Calculated properties

At the PBE+D4 level, Cd6S5Se [P3m1] shows a calculated largest spacing between adjacent energy levels near the Fermi level of 0.806 eV and a calculated energy separation between the highest filled and lowest empty states of 0.806 eV.
At the DFT (PBEsol) level, LiAlCo4Se8 [F-43m] shows a calculated largest spacing between adjacent energy levels near the Fermi level of 0.269 eV and a calculated energy separation between the highest filled and lowest empty states of 0.269 eV.
At the PBEsol0 level, cubic BaZrO3 shows a calculated largest spacing between adjacent energy levels near the Fermi level of 5.330 eV and a calculated energy separation between the highest filled and lowest empty states of 5.330 eV. Measurements on it find a band gap of 5.3 eV (cubic perovskite).
At the DFT (PBE) level, an ultrathin sheet of WTe2 (+2% in-plane biaxial strain) shows a calculated largest spacing between adjacent energy levels near the Fermi level of 0.990 eV and a calculated energy separation between the highest filled and lowest empty states of 0.990 eV.
At the HSE06@PBE level, AgI [F-43m] shows a calculated largest spacing between adjacent energy levels near the Fermi level of 2.463 eV and a calculated energy separation between the highest filled and lowest empty states of 2.463 eV. As measured, it has a band gap of 2.8 eV (zincblende).
According to r2SCANh, In2GaAl3N6 [P3m1] has a calculated largest spacing between adjacent energy levels near the Fermi level of 2.187 eV and a calculated energy separation between the highest filled and lowest empty states of 2.187 eV.
At the DFT (PBE) level, the Sn_In defect in InGaAl2O6 [R3] (sublattice concentration 1/4) shows a calculated largest spacing between adjacent energy levels near the Fermi level of 2.408 eV and a calculated energy separation between the highest filled and lowest empty states of 0.000 eV.
According to DFT (PBE), the V_Ge⁰ defect (site 2 of 2) in Ge3N4 [P31c] (simulation box of 28 atoms) has a calculated largest spacing between adjacent energy levels near the Fermi level of 0.871 eV and a calculated energy separation between the highest filled and lowest empty states of 0.000 eV.
According to GFN1-xTB (tight binding), Sn substituting for Ge (site 4 of 4) in GeSi2 [P1] (1 in 12) has a calculated largest spacing between adjacent energy levels near the Fermi level of 0.383 eV and a calculated energy separation between the highest filled and lowest empty states of 0.383 eV.
At the DFT (PBEsol) level, a neutral Ge vacancy in Cs2GeCl6 [Fm-3m] (36-atom cell) shows a calculated largest spacing between adjacent energy levels near the Fermi level of 0.686 eV and a calculated energy separation between the highest filled and lowest empty states of 0.686 eV.
According to DFT (PBE), Ge substituting for Al in ScGa2AlN4 [P-42m] (1 in 4) has a calculated largest spacing between adjacent energy levels near the Fermi level of 2.156 eV and a calculated energy separation between the highest filled and lowest empty states of 0.000 eV.
According to HSE06@PBE, the O_i⁰ defect in cubic perovskite SrSiO3 (simulation box of 40 atoms) has a calculated largest spacing between adjacent energy levels near the Fermi level of 5.257 eV and a calculated energy separation between the highest filled and lowest empty states of 5.257 eV.